[Ge(OH)4](aq) + C2H5NO2(aq) = [Ge(C2H4NO2)(OH)3](aq) + H2O (ligand, in any protonation state: acetohydroxamate) was studied in PBE0-D3(BJ)/SMD//B3LYP-D4 with no outer waters (remark: not checked against measurements, and ωB97M-V/SMD's mean absolute error on binding constants is 8.1 log units), where its logarithmic equilibrium constant log K at 25 °C equals 1.9.
The complex formed by a fluorine interstitial and a hydrogen interstitial in alpha-quartz SiO2 (charge +1, spin 1/2, about C1 symmetry, nucleus: O with 2 Si at 1.69 to 1.81 Å, with the most spin) was studied in r2SCAN on HSE06 geometries (remark: HSE06, which gave the structure, may spread the hole too far; in a test radical the isotropic part was over 25% off the all-electron value), where its a_iso(¹⁷O) equals -96.4 MHz and its ¹⁷O anisotropic HFCC A_aniso (A∥ = A_iso + 2A_aniso) equals -118 MHz.
Within r²SCAN, the complex formed by a boron-for-gallium substitution and a magnesium-for-gallium substitution in GaN (charge -1, C1 symmetry, local vibrational mode: the 2nd highest of 8) (remark: may lie within the host's longitudinal optical band) is found to have a mode kinetic energy fraction on the defect B of 0.28, a mode kinetic energy fraction on N at 1.59 Å from the defect's B of 0.19, a mode kinetic energy fraction on N at 1.67 Å from the defect's B of 0.12, a kinetic energy distribution (KED) fraction for one nitrogen atom in the vicinity of the defect of 0.07, a mode kinetic energy fraction on N at 1.71 Å from the defect's B of 0.05 and a mode kinetic energy fraction on N at 1.69 Å from the defect's B of 0.05.
β-phase Si3N4(0001) with 6.0 NH2 and 6.0 NH per square nanometre and BCl3 adsorbed on it (molecularly adsorbed at 0.67 per nm²) was studied in r2SCAN+rVV10, where its surface preparation energy (distortion to the adsorption geometry) equals 0.70 eV, its adsorbate distortion energy equals 1.55 eV, its interaction energy of the strained adsorbate and surface in the distortion/interaction analysis equals -3.92 eV, its nonlocal dispersion contribution to the adsorption energy equals -0.34 eV, its adsorption-induced change in zero-point energy equals 0.03 eV and its highest harmonic wavenumber of the adsorbate equals 989 cm⁻¹.
Within RPBE + transition-state theory with r2SCAN vibrations, interstitial Nb in NbSi2 (P6222) (remark: the same calculation in r2SCAN missed its lab check on diffusion in compounds) is found to have a log10 of the defect diffusion coefficient along the c axis in cm²/s at 300 °C of -9.0.
wurtzite GaN doped with 41.7% La on the cation sites (zero stress, one Ga28La20N48 special quasirandom structure (SQS), single-domain) was studied in GGA-PBEsol (remark: the same calculation in r2SCAN+rVV10 missed its lab check; uncertain, as one strain is very soft), where its piezoelectric tensor component d33 equals 23.0 pm/V, its piezoelectric tensor component d31 equals -14.0 pm/V and its piezoelectric tensor component d15 equals -20.4 pm/V.
Within LAK ΔSCF on r2SCAN geometries, a Zn atom (with a share of the trapped electrons; neighbours O at 1.93, 1.94 and 2.03 Å; nearest metal In at 2.64 Å; 1.99 Å from the defect) at an O vacancy holding one H (charge -1; as H on metal; the missing O was bonded to 1 In, 1 Ga and 1 Zn; nearest metals In at 2.0 Å, Zn at 2.0 Å, Ga at 2.0 Å, Ga at 3.0 Å and Zn at 3.7 Å) in low-density amorphous InGaZnO4 (4.75 g/cm³) (remark: not checked against measurements; a learned potential made the glass; it may ionize in a larger cell; metals trap two of the electrons, and in HSE06 such forms are almost never as stable as charge +1; without the cell's charged background, about 0.2 eV higher per unit of positive charge) is found to have a XPS chemical shift ΔEb of the Zn 2p level relative to its mean in the defect-free film of -0.91 eV.
Within LDA on r2SCAN+rVV10 geometries, a slab model of the tetragonal HfO2 (101) surface (P42/nmc, free-standing, 5 cation layers) (indexed with a = 3.6 Å, b = 3.6 Å, c = 5.2 Å, 1 × (O → 2 Cl) per 45 Å² surface cell on each side) (remark: not checked against measurements) is found to have an E_surf (mean of both faces, relative to the crystal and free HCl and H2O at 0 K) of 0.66 J/m^2, a ΔE vs. bulk m-phase (P21/c) and free HCl and H2O at 0 K of 297.3 meV per cation, a bulk energy difference ΔE, parent phase minus monoclinic (P21/c) phase of 114.6 meV per cation, a reaction energy relative to the bare film per O replaced by 2 Cl, consuming HCl and releasing H2O (negative if favorable) of -2.295 eV and an unsigned vacuum potential jump ΔV_vac between opposite faces of 0.00 eV.
Within ωB97M-V//ωB97X-D3(BJ), gaseous InMe2(iPr) (name: isopropyldimethylindium) (remark: not checked against measurements) is found to have a vertical IP of 8.28 eV, an adiabatic ionisation potential (AIP) of 7.25 eV, an EA (adiabatic) of 0.32 eV and a vertical detachment energy (VDE) of the anion of 1.03 eV.
Within r2SCAN-D4/SMD//B3LYP-D4 with 12 explicit outer waters, the reaction [Ti(C2H4NO2)(OH)3(H2O)] + C2H5NO2 ⇌ [Ti(C2H4NO2)2(OH)2] + 2 H2O in aqueous solution (ligand, in any protonation state: glycinate) (remark: not checked against measurements, and ωB97M-V/SMD's mean absolute error on binding constants is 1.8 log units) is found to have a logarithmic equilibrium constant log K at 25 °C of -3.2.
Within r²SCAN, a freestanding 1.17-nm-thick (001)-oriented thin film of MoSi2 (I4/mmm) (9 atomic planes, both surfaces ending in Si 1.29 Å above the adjacent Mo plane as cut, ordered H overlayer adsorbed on the upper surface at a coverage of 9.7 atoms nm⁻²) is found to have a DOS(EF) normalised by the number of atoms in the conductor of 0.356 states/(eV atom).
the reaction Ti(NH3)CpCl2* → TiCpCl2* + NH3* on N/Ti-terminated TiN(100) was studied in r2SCAN+rVV10//rev-vdW-DF2 (remark: this method puts whole depositions too far uphill), where its ΔrE for separately adsorbed species equals -0.94 eV.